the transition state of the gas-phase ligand exchange Ru(acac)2(CO)2 + SiH2Cl2 → Ru(acac)Cl(CO)2 + SiH2ClOC(CH3)(CHC(CH3)(O)), singlet path; acac: acetylacetonate / ωB97X-V / r_Ru–O (breaking bond): 2.12 Å / Mayer bond order for the Ru-O bond being cleaved: 0.47 / r_Si–Cl (breaking bond): 2.31 Å / Mayer bond order for the Si-Cl bond being cleaved: 0.72 / r_Ru–Cl (forming bond): 3.08 Å / Mayer bond order of the forming Ru-Cl bond: 0.24
gas-phase silylation Ru(acac)2(CO)2 + SiH4 → Ru(SiH3)(acac)(CO)2 + Hacac, Hacac: acetylacetone (enol), acac: acetylacetonate / ωB97X-D3(BJ) / length of the first reactant's ruthenium–oxygen bond undergoing reaction: 2.05 Å / MBO(Ru–O) for the reacting bond in the first reactant: 0.96 / atomic charge of Ru in the first reactant from Hirshfeld population analysis: 0.45 e / bond distance d(H–Si) (reactant 2, reacting bond): 1.48 Å / H-Si Mayer BO (reacting bond, reactant 2): 0.96
gaseous Ru(acac)⁻, quintet, anion of: (acetylacetonato)ruthenium / ωB97X-D3(BJ) / center-to-ligand Ru-O separation: 2.247 Å / O–Ru–O interatomic angle: 83 °
gaseous RuOF3, name: trifluorooxoruthenium / ωB97X-D3(BJ) / Ru–O separation: 1.610 Å / length of the shortest bond between central Ru and ligand F: 1.834 Å / longest Ru–F distance from the central atom to a ligand: 1.845 Å / smallest F–Ru–F bond angle: 92 ° / θ_max(F–Ru–F): 109 ° / minimum F-Ru-O angle: 112 °